Calculated properties

Task: estimate the r2SCAN+rVV10 result for rhombohedral AsSbSeSn (R3m, no. 160).
Answer: in-plane electron effective mass m*$_{ab}$ 0.29 mₑ and m$_e$* along c 0.54 mₑ

Task: estimate the DFT-r2SCAN result for tetragonal AuCuPd$_2$ (P4/mmm, no. 123).
Answer: cell volume per atom 14.7 Å³ per atom

Task: estimate the DFT-r2SCAN result for trigonal Cr$_2$HLi$_{14}$N$_8$ (P$\bar{3}$, no. 147).
Answer: magnetization M 0.04 Bohr magnetons per atom

Q: What does DFT-r2SCAN give for orthorhombic Au$_5$Pd$_6$Sc (Immm, no. 71)?
A: The width of the hyperbolic region is 0.00 eV and the average interband ε₂ between 800 and 2500 nm is 35.

Task: estimate the r2SCAN+rVV10 result for monoclinic La$_2$Na$_3$Te$_6$Tm (C2/m, no. 12) (remark: 4f levels left out).
Answer: formation energy relative to the convex hull 7 meV/atom, density 5.40 g/cc and energy of formation including the spin-orbit interaction -1.591 eV per atom

Q: What does DFT-r2SCAN give for triclinic K$_2$MgO$_{10}$Si$_4$ (P$\bar{1}$, no. 2)?
A: The CBM effective mass is 0.52 mₑ.

Q: What does DFT-r2SCAN give for orthorhombic HfS$_5$Tb$_2$ (Pnma, no. 62)?
A: The C$_{11}$ is 135 GPa, the C$_{12}$ is 71.0 GPa, the C$_{13}$ is 55.2 GPa, the C$_{22}$ is 178 GPa, the C$_{23}$ is 62.8 GPa and the C$_{33}$ is 154 GPa.

Task: estimate the DFT-r2SCAN result for rhombohedral Au$_6$Ba$_2$PdSi (R$\bar{3}$m, no. 166).
Answer: first-neighbor distance r(Au–Si) 2.43 Å, first-neighbor distance r(Pd–Au) 2.66 Å and first-neighbor distance r(Ba–Au) 3.52 Å

Task: estimate the r2SCAN+rVV10 shifted to the HSE06 gap result for rhombohedral CeDy$_3$K$_3$S$_8$ (R$\bar{3}$m, no. 166) (remark: 4f levels left out).
Answer: theoretical absorption edge offset above E$_g$ 0.33 eV, threshold energy for direct absorption of 10 per micrometer 3.17 eV, linear absorption coefficient (direct transitions, 589 nm) 0.00 per μm and ideal solar cell efficiency η (thickness L = 0.5 μm, direct absorption) 6.6 %

Q: What does DFT-r2SCAN give for orthorhombic Co$_6$Hf$_5$Ta (Immm, no. 71)?
A: The density of states at the Fermi energy including spin-orbit interaction is 0.51 per eV per atom and the cohesive energy with SOC is 5.82 eV per atom.

Q: What does DFT-r2SCAN give for orthorhombic NbW$_5$ (Cmmm, no. 65)?
A: The width of the hyperbolic region is 0.00 eV and the average interband ε₂ between 800 and 2500 nm is 29.

Task: estimate the DFT-r2SCAN result for trigonal CsO$_8$TlW$_2$ (P$\bar{3}$m1, no. 164).
Answer: r2SCAN gap without SOC 3.80 eV

Task: estimate the DFT-r2SCAN result for hexagonal Cu$_6$LaY$_2$ (P6/mmm, no. 191).
Answer: La 5d PDOS per atom integrated over occupied states 2.5, DOS-weighted average of E − E$_F$ over occupied La 5d states -2.42 eV, La 4f PDOS per atom integrated over occupied states 0.2, DOS-weighted average of E − E$_F$ over occupied La 4f states -1.93 eV, Y 4d PDOS per atom integrated over occupied states 2.2 and DOS-weighted average of E − E$_F$ over occupied Y 4d states -2.30 eV

Q: What does DFT-r2SCAN give for monoclinic B$_3$F$_2$LiNd$_6$O$_{13}$ (C2/c, no. 15)?
A: The effective mass of electrons along the crystallographic b axis is 1.1 mₑ, the effective mass of electrons along the crystallographic a axis is 1.4 mₑ and the m$_e$* (⊥ ab) is 8.4 mₑ.

Q: What does DFT-r2SCAN give for monoclinic Cu$_2$Sb$_2$Sr (C2/m, no. 12)?
A: The density of states at the Fermi energy including spin-orbit interaction is 0.16 per eV per atom.

Task: estimate the DFT-r2SCAN result for orthorhombic AlIr$_4$Sc$_3$ (Pmmm, no. 47).
Answer: C$_{11}$ 297 GPa, C$_{12}$ 140 GPa, C$_{13}$ 140 GPa, C$_{22}$ 320 GPa, C$_{23}$ 123 GPa and C$_{33}$ 327 GPa

Q: What does r2SCAN+rVV10 give for monoclinic C$_{11}$H$_{20}$AuClN$_2$ (C2/c, no. 15)?
A: The average Bader volume of N is 10.3 Å^3, the average Bader volume of H is 6.8 Å^3, the average Bader volume of Au is 31.3 Å^3, the average Bader volume of C is 9.1 Å^3 and the average Bader volume of Cl is 31.5 Å^3.

Q: What does DFT-r2SCAN give for monoclinic Co$_2$Ga$_3$Sc$_2$ (C2/m, no. 12)?
A: The Co NQCC (absolute value) is 29.6 MHz and the highest Co NQR frequency is 5.79 MHz.

Task: estimate the r2SCAN+rVV10 result for GdBrF2 (R-3m).
Answer: enthalpy of formation -3.70 eV per atom

Q: What does DFT-r2SCAN give for orthorhombic CuLaRhY (Amm2, no. 38)?
A: The Rh 4d PDOS per atom integrated over occupied states is 8.4, the DOS-weighted average of E − E$_F$ over occupied Rh 4d states is -2.34 eV, the Cu 3d PDOS per atom integrated over occupied states is 9.7 and the DOS-weighted average of E − E$_F$ over occupied Cu 3d states is -3.32 eV.

Q: What does DFT-r2SCAN give for orthorhombic InMn$_5$Rh$_6$ (Immm, no. 71)?
A: The electronic density of states at the Fermi level N(E$_F$) is 0.59 per eV per atom.

Task: estimate the DFT-r2SCAN result for orthorhombic AlCuGaTa (Pmmm, no. 47) (remark: metallic, and in good metals electrons carry most of the heat).
Answer: Wiedemann–Franz electronic thermal conductivity at 300 K 95 W/(m·K), K/G 1.71, P-wave velocity V$_P$ 5.40 km/s, speed of sound (transverse waves) 3.10 km/s, average sound speed v$_{avg}$ 3.44 km/s, Debye temperature θ$_D$ 419 K and glass limit of κ$_{lat}$ 1.1 W/(m·K)

Task: estimate the r2SCAN+U shifted to the HSE06 gap result for monoclinic BrCs$_2$I$_5$U (Cm, no. 8).
Answer: theoretical absorption edge offset above E$_g$ 0.13 eV, threshold energy for direct absorption of 10 per micrometer 4.30 eV, linear absorption coefficient (direct transitions, 589 nm) 0.00 per μm and ideal solar cell efficiency η (thickness L = 0.5 μm, direct absorption) 5.9 %

Q: What does r2SCAN+U+rVV10 give for Mg5MnCl12 (C2/m)?
A: The V$_{zz}$ at the Mn nucleus is 0.90 ×10²¹ V/m², the EFG asymmetry (Mn) is 0.00, the Mn NQCC (absolute value) is 7.21 MHz and the highest Mn NQR frequency is 2.16 MHz.

Task: estimate the r2SCAN+U result for tetragonal CrMg$_6$O$_8$Zn (P4/mmm, no. 123).
Answer: worst-axis ρ$_{0λ}$ 407 ×10⁻¹⁶ Ω m² and spin polarisation of the current 88 %

Q: What does DFT-r2SCAN give for ScRu2In (Fm-3m)?
A: The reflectance (λ = 450 nm) is 40 %, the reflectance (λ = 550 nm) is 43 %, the reflectance (λ = 633 nm) is 37 % and the reflectance (λ = 650 nm) is 34 %.

Q: What does DFT-r2SCAN give for tetragonal zinc silicate (I$\bar{4}$2m, no. 121)?
A: The energy separation ΔE to the next valence band is 0.29 eV.

Task: estimate the r2SCAN+rVV10 result for tetragonal I$_4$PdRb$_2$ (P4/mmm, no. 123).
Answer: in-plane electron effective mass m*$_{ab}$ 0.46 mₑ and m$_e$* along c 5.6 mₑ

Task: estimate the DFT-r2SCAN result for tetragonal Al$_4$LaTa$_2$ (I4/mmm, no. 139) (remark: metallic, and in good metals electrons carry most of the heat).
Answer: K/G 1.61, P-wave velocity V$_P$ 5.35 km/s, speed of sound (transverse waves) 3.12 km/s, average sound speed v$_{avg}$ 3.46 km/s, Debye temperature θ$_D$ 384 K and glass limit of κ$_{lat}$ 0.90 W/(m·K)

Task: estimate the DFT-r2SCAN result for orthorhombic Ba$_2$CuPt$_2$ (Immm, no. 71).
Answer: mean atoms-in-molecules (AIM) charge on Ba 1.20 e, mean atoms-in-molecules (AIM) charge on Pt -1.12 e and mean atoms-in-molecules (AIM) charge on Cu -0.16 e

Task: estimate the DFT-r2SCAN result for tetragonal BRh$_2$RuY (P4/mmm, no. 123).
Answer: Y 4d PDOS per atom integrated over occupied states 2.0, DOS-weighted average of E − E$_F$ over occupied Y 4d states -2.40 eV, Ru 4d PDOS per atom integrated over occupied states 7.3, DOS-weighted average of E − E$_F$ over occupied Ru 4d states -1.99 eV, Rh 4d PDOS per atom integrated over occupied states 8.2 and DOS-weighted average of E − E$_F$ over occupied Rh 4d states -2.72 eV

Task: estimate the DFT-r2SCAN result for rhombohedral Co$_2$Mn$_5$ (R$\bar{3}$m, no. 166).
Answer: mean atoms-in-molecules (AIM) charge on Mn 0.22 e and mean atoms-in-molecules (AIM) charge on Co -0.55 e